Computed values

BI3 adsorbed on Mo(110) / detailed balance with unit sticking on r2SCAN+rVV10//rev-vdW-DF2 (remark: the same calculation in rev-vdW-DF2 missed its lab check on binding energies; some starts fell apart, so it may be short-lived) / log10(k_des/s⁻¹) at 200 °C: -0.8 / log10(k_des/s⁻¹) at 300 °C: 2.2 / log10(k_des/s⁻¹) at 400 °C: 4.2
Hf/N-terminated HfN(100) with adsorbed CH2CNH / detailed balance with unit sticking on rev-vdW-DF2 (remark: this method missed its lab check on binding energies) / log10(k_des/s⁻¹) at 200 °C: -8.1 / log10(k_des/s⁻¹) at 300 °C: -3.6 / log10(k_des/s⁻¹) at 400 °C: -0.4
MoOBr3 adsorbed on Mo/Si-terminated tetragonal MoSi2(110) / detailed balance with unit sticking on optB88-vdW//rev-vdW-DF2 (remark: the same calculation in rev-vdW-DF2 missed its lab check on binding energies) / log10(k_des/s⁻¹) at 200 °C: -31.9 / log10(k_des/s⁻¹) at 300 °C: -23.0 / log10(k_des/s⁻¹) at 400 °C: -16.7
TaF5 adsorbed on the Al-terminated Al3Ta(110) surface / detailed balance with unit sticking on r2SCAN+rVV10//rev-vdW-DF2 (remark: the same calculation in rev-vdW-DF2 missed its lab check on binding energies) / log10(k_des/s⁻¹) at 200 °C: -8.5 / log10(k_des/s⁻¹) at 300 °C: -3.9 / log10(k_des/s⁻¹) at 400 °C: -0.7